DFT results

r2SCAN+rVV10 run on bare MgO(100), top Mg atom (originally bonded to 5 O) carrying 2 Cl and 2 THF (the surface has 2 H on its O atoms), 1.41 nm² cell (remark: a state may be metastable) finished: Bader charge on Mg = 1.73 e, total ligand charge from Bader analysis = -1.87 e, distance the Mg atom is displaced outwards = 2.22 Å, minimum Mg-surface bond length = 1.95 Å, remaining surface coordination of the Mg atom, ligands excluded = 1
RPBE on PBEsol geometries run on cubic elemental silver (Ag) in Fm-3m, #225, substitutional Sc on the Ag site at the 1/2⟨110⟩ edge dislocation, Burgers vector 1/2⟨110⟩, line along ⟨112⟩, glide plane (111), one defect per 9.9 Å of line (remark: the same calculation in r2SCAN missed its lab check) finished: defect–dislocation interaction energy, with attraction counted as positive = 0.06 eV